First-principles data

Sc2ZrAg2Cd (P4/mmm), face: (0 0 1) by r²SCAN => surface energy of the most stable (001) termination 1.15 J/m^2, work function Φ of the (001) surface (lowest-energy termination) 3.92 eV
Sr3Sc2O6 (I4/mmm) by r²SCAN => surface energy of the most stable (001) termination 0.785 J/m^2
CaLaCo4As4 (P4/mmm), face: (0 0 1) by GGA-PBEsol => surface energy of the most stable (001) termination 0.55 J/m^2, work function Φ of the (001) surface (lowest-energy termination) 4.02 eV
MgCd2ZnSe4 (I-4) by r²SCAN+rVV10 => surface energy of the most stable (001) termination 0.63 J/m^2
β-BiAsO4 by r²SCAN => surface energy of the most stable (001) termination 0.61 J/m^2
stannite-type CuZn2InSe4 by r²SCAN => surface energy of the most stable (001) termination 0.53 J/m^2
Hf3GeO8 (I-42m), face: (0 0 1) by r²SCAN => surface energy of the most stable (001) termination 1.30 J/m^2
PtSnTe (P213) by r²SCAN+rVV10 => surface energy of the most stable (001) termination 0.653 J/m^2
chalcopyrite TlCuTe2 by r²SCAN+rVV10 => surface energy of the most stable (001) termination 0.346 J/m^2
Ag2ZnGeTe4 (I-4), face: (0 0 1) by r²SCAN => surface energy of the most stable (001) termination 0.314 J/m^2